First-principles data

compound, symmetry, method, lowest optical phonon at the zone centre (negative if imaginary) [cm⁻¹]
tetragonal TaNb2Pd3, P4/mmm, SG4, 78.46